Calculated properties

compound	space group	case	theory	remark	surface energy [J/m²]
TaWAu(100) surface	P4/nmm	8.2 Å film	r²SCAN	-	2.60
Ta2Pd4Au3	C2/m	(100) surface, 8.4 Å film	HSEsol	doubtful: it includes the strain energy of another functional's geometry	2.58
CaMg5Ag2	Immm	(100) surface, 7.2 Å film	rMS-RPBEl	doubtful: it includes the strain energy of another functional's geometry	0.72
Ga2BN2P(100) surface	Imm2	9.6 Å film	PET-MAD-S 1.6 (machine-learned potential)	-	1.25